DFT results

[r2SCAN] quartz (SiO2) (space group P3_221), C-for-Si substitution neighboring a C-for-Si substitution, charge +1, C1 symmetry, local vibrational mode: the highest of 5, mainly a stretch of O-C (remark: its lab check passed, but had no case like this): harmonic wavenumber ν̃ = 1771 cm-1, harmonic vibrational frequency with carbon-13 substituted for both of the defect's carbon-12 atoms = 1726 cm-1, harmonic wavenumber after ¹⁶O → ¹⁸O isotopic substitution of one oxygen atom 1.20 Å from the defect's carbon = 1738 cm-1
[harmonic transition-state theory on rev-vdW-DF2] the reaction Cu(hfac)(cod)* → Cu(cod)* + hfac* on Cu(111), cod: 1,5-cyclooctadiene, hfac: hexafluoroacetylacetonate (remark: this method missed its lab check on barriers; no saddle was found on the path): lg(k_fwd/s⁻¹) at 200 °C = 12.7, lg(k_fwd/s⁻¹) at 300 °C = 12.9, lg(k_fwd/s⁻¹) at 400 °C = 13.0, log10 of the reaction probability per incident gas molecule at 300 °C = 0.0
[RPBE ΔSCF on r2SCAN+rVV10 geometries] pristine RuAl(110), N atom (bonded to 2 C and Si, and to Ru of the surface; one of 2 alike) of intact adsorbed SiH(NMe2)3, 1.00 nm⁻² coverage (remark: not checked against measurements; at best metastable, as a reacted form is lower; the hole is probably overscreened in this small cell): N 1s binding energy shift with respect to N bound to 2 C and one Si in gaseous tris(dimethylamino)silane after addition of the adsorbate-free substrate's work function = 0.62 eV
[r2SCAN] orthorhombic Si2 Ti1 (space group Fddd), F interstitial defect, a < b < c (remark: a host atom left its site as it relaxed): relaxation volume in a 192-site supercell = 14.9 Å³, minimum interatomic distance between the defect atom and Si = 1.73 Å, Bader net charge of the fluorine atom forming the defect = -0.95 e
[PBEsol] cubic Ir1 Mo3 (space group Pm-3n) (remark: the lattice has imaginary phonons at 295 K in one or more functionals): a-axis length = 4.9406 Å; vs lab value: a = 4.973 Å (Cr3Si type (A15))
[ωB97M-V with measured sublimation enthalpies] reaction Mo(CH2CHCH2)Cp(CO)2(g) → Mo(s) + CH2CCH2(g) + 5/2 C2H2(g) + 2 CO(g) + 1/2 H2(g) (remark: this method missed its lab check): change in enthalpy on reaction, ΔH, at 298 K = 6.79 eV
[r2SCAN+rVV10] lone Mo atom on free-standing trigonal-prismatic (1H) monolayer MoS2 with two O replacing the stacked S pair of one column, at the relaxed adatom position (remark: this method missed its lab check): perpendicular distance from the mid-plane of the sheet = 2.43 Å
[RPBE//rev-vdW-DF2] Al(CH3CH(CH2)CH3)Br* dissociation to AlBr* + CH3CH(CH2)CH3* on γ-TiAl(110) (Al-terminated) (remark: this method puts whole depositions too far uphill): reaction energy with each species adsorbed separately = 0.24 eV
[optB88-vdW//rev-vdW-DF2] dissociation of SiF2I* into SiF2* and I* on Si-terminated hexagonal MoSi2(10-11) (remark: not checked against measurements; the surface itself rearranges): reaction energy with each species adsorbed separately = -0.61 eV
[r2SCAN] amorphous In-Ga-Zn-O (In:Ga:Zn = 1:3:2), O atom (bonded to 1 In and 2 Ga; 2.12 Å from the defect) at interstitial H (charge +1; as a hydroxyl; nearest metals Zn at 2.4 Å, In at 2.5 Å, In at 2.8 Å, Ga at 2.9 Å and Zn at 2.9 Å) (remark: not checked against measurements; a learned potential made the glass; without the cell's charged background, about 0.2 eV higher per unit of positive charge; with the core hole its sign may differ): initial-state oxygen 1s core-electron binding energy minus its mean value in the film without defects = -0.12 eV, initial-state O 1s core-level binding energy shift relative to the same atom in the defect-free structure = 0.04 eV
[r2SCAN with semicore states] amorphous In-Ga-Zn-O (In:Ga:Zn = 2:2:1), Ga atom (bonded to 5 O at 1.82 to 2.23 Å), non-defective cell, melt-quench realization 7 (remark: such values missed their lab check; a learned potential made the glass): ⁷¹Ga C_Q = -30.9 MHz
[RPBE//r2SCAN+rVV10] Si(100)-(2×1):H with one H on each dimer atom, etch step (*Si)SiF3 + HF(g) + H2O(g) → *SiH + H2O(g) + SiF4(g) (HF breaking the last Si-Si back bond, with H2O as the proton's relay; once the site has reacted with 2 HF), 1.18 nm² surface cell (remark: not checked against measurements): initial-state coadsorption energy E_coads for both molecules (negative values indicate binding) = -0.16 eV, overall reaction energy, separated reactants to separated products = -1.81 eV, energy change from the separated reactants to the products as adsorbed, desorption not included = -1.56 eV, E_des,total (both gaseous products) = -0.25 eV
[rev-vdW-DF2] an adatom of Hf on free-standing monolayer h-BN (remark: not checked against measurements): binding energy of the free neutral atom to the sheet (positive if bound) = 0.80 eV
[harmonic transition-state theory on r2SCAN+rVV10//rev-vdW-DF2] reaction Ru(tmm)(CO)3* → Ru(CO)3* + tmm* on Ru(0001) precovered with 7.5 H per nm², 1.59 nm² cell, tmm: trimethylenemethane (remark: the same calculation in rev-vdW-DF2 missed its lab check on clean surfaces' barriers; an adsorbed state may be short-lived; DFT didn't follow the whole path; may be too fast, as any rise to the separated fragments isn't counted): lg(k_fwd/s⁻¹) at 200 °C = 8.2, lg(k_fwd/s⁻¹) at 300 °C = 8.9, lg(k_fwd/s⁻¹) at 400 °C = 9.5
[r2SCAN-D4/SMD//B3LYP-D4] oxidation of the Ge–Si bond in the SiGe cluster model GeH(GeH3)2-SiH3 by H2O2 in aqueous solution, multistep oxidation in 1 M etchant with 3 extra explicit solvent waters (remark: this method missed its lab check; ωB97M-V's barriers for Ge and SiGe are far above those from measured etch rates): Gibbs energy of activation at 25 °C taken as the largest increase from the reactants or any preceding minimum = 86.7 kJ mol⁻¹, lg(k/s⁻¹) per bond from Eyring theory at 25 °C and c(etchant) = 1 mol/L = -2.4
[PBE0-D3(BJ) on r2SCAN+rVV10 geometries] phosphosilicate glass (P/Si molar ratio 0.125, simulated as Si32P4O74), reaction Si-O + HBr → Si-Br + H-O of one molecule with one Si-O bond, one typical bond, r = 1.61 Å, θ(Si–O–Si) = 162°, nearest neighbors of attacked Si: 4 O, of leaving O: 2 Si (remark: barely checked against measurements; the glass is a bond-switching model; probably about 0.2 eV too low, to judge by coupled cluster on molecules; the attacked bond doesn't fully break): transition-state energy relative to the gas-phase molecule and pristine glass = 1.76 eV, activation energy E_a from the lowest-energy pre-reaction state at the bond = 2.15 eV
[rev-vdW-DF2//r2SCAN+rVV10] hydroxylated m-ZrO2(-111) slab carrying 4.5 bridging OH per nm², reaction O-H* + HfCl4 → O-HfCl3* + HCl at a full inhibitor layer of butanethiol (bound by BuSH + OH* → C4H9S* + H2O; 3.0 per nm²), 1.33 nm² supercell (remark: not checked against measurements): overall reaction energy, separated reactants to separated products = -0.77 eV
[r2SCAN ΔSCF on r2SCAN+rVV10 geometries] pristine NiSi(010) in the Pnma setting with b as the smallest lattice parameter, B atom (bonded to 3 Cl, and to Si of the surface) of intact adsorbed BCl3, 0.89 nm⁻² coverage (remark: not checked against measurements; the thin slab distorts; the surface is metastable, as it has a lower form; at best metastable, as a reacted form is lower): E_B(B 1s) + Φ(adsorbate-free surface) − E_B(B 1s of B bonded to 3 Cl in gas-phase BCl3) = -3.98 eV, initial-state B 1s binding energy shift (vs. B bound to 3 Cl in gaseous BCl3, work function of the adsorbate-free surface added) = -1.05 eV, B 1s binding-energy shift due to final-state effects, relative to boron bonded to 3 chlorine atoms in gaseous BCl3, after adding the work function of the surface without adsorbates = -2.93 eV
[r2SCAN] interstitial H in non-crystalline InGaZnO4, simulation cell of 168 atoms, sample ID 5, Fermi level at the conduction band bottom, energies vs. ½H2 (remark: a learned potential made the glass; not checked against measurements; includes a lasting rearrangement of the glass): minimum E_form over sites (q = -1, hydroxyl next to 2 trapped electrons) = -0.19 eV
[HSE06 on r2SCAN geometries] amorphous In-Ga-Zn oxide (In:Ga:Zn = 3:1:2), Zn atom (bonded to 3 O and 1 H; to 4 O without the defect; 1.92 Å from the defect) at an O vacancy holding two H (charge +2; as one H on metal and a hydroxyl; the missing O was bonded to 1 In, 1 Ga and 2 Zn; nearest metals Zn at 1.7 Å, Ga at 2.0 Å, Zn at 2.1 Å, In at 3.0 Å and Ga at 3.4 Å) (remark: such values missed their lab check; a learned potential made the glass; includes a lasting rearrangement of the glass): ⁶⁷Zn NMR quadrupolar coupling parameter C_Q = 26.9 MHz
[r2SCAN with HSE06 band edges + a polaron self-interaction correction] zircon (ZrSiO4), Er-for-Zr substitution (remark: this method missed its lab check on levels): zero-phonon transition energy for electron capture by the q = 0 defect = 5.62 eV, E_rel (e⁻ capture at q = 0) = 1.06 eV, average phonon energy for electron capture in charge state 0 = 75 meV, S (Huang–Rhys, lower bound) for e⁻ capture at q = 0 = 14.3, classical electron capture barrier ΔE_b (initial charge 0) = 4.88 eV, emission FWHM at 300 K for electron capture in charge state 0 = 0.70 eV
[transition-state theory on r2SCAN+rVV10] amorphous HfO2 with 6.7 OH per 100 Å² of surface, (cyclopentadienyl)tris(dimethylamido)hafnium adsorbed on a full inhibitor layer of bis(dimethylamino)dimethylsilane (bound by SiMe2(NMe2)2 + H* → SiC4H12N* + C2H7N; 1.7 per nm²), 1.19 nm² supercell (remark: not checked against measurements; one patch of a glass that a learned potential made; with estimated vibrations): molecular desorption activation energy from the local Arrhenius slope at 250 °C = 0.67 eV, log10 of the desorption prefactor of the molecularly adsorbed species in s⁻¹ at 250 °C = 19.1, log10[k_des,mol (s⁻¹)] at 150 °C = 11.1, log10[k_des,mol (s⁻¹)] at 250 °C = 12.6
[ωB97M-V//ωB97X-D3(BJ)] cleavage of the W(CO)–PH3 bond in gas-phase W(CO)(PH3) (remark: not checked against measurements; a ground state's spin is unsure): bond strength (BDE, 0 K) = 1.34 eV
[PBEsol] a 3-atom Ru cluster on monolayer 1T-PtSe2, unreacted with the surface (remark: the same calculation in r2SCAN+rVV10 missed its lab check; rests on an intact structure that is metastable against reacting with the surface; the flat form isn't level): energy of the heaped or upright form less the flat-lying form = 0.10 eV